formula  space group  system  method  remark  result
InPaO4  I41/amd  -  r²SCAN+rVV10  -  magnetic moment per atom 0.00 μB per atom
Mn4Co5Ga  C2/m  -  DFT-r2SCAN  -  heat of formation -0.15 eV per atom
monoclinic Nb5 Ta6  C2/m, No. 12  (5 1 -1) surface  DFT-r2SCAN  on (51−1), with the saddle 0.54 eV below the gas  r2SCAN H2O(g) dissociative chemisorption barrier 0.00 eV
rhombohedral K2Sn2O3  -  -  r²SCAN+rVV10  -  magnetic moment per atom 0.00 μB per atom